Calculated properties

hexagonal palladium nickel phosphide PdNiP (P-62m, No. 189) (keeping the PdNiAs lattice) was studied in DFT-PBEsol (remark: without LO-TO splitting), where its highest Γ-point phonon frequency equals 295 cm^-1.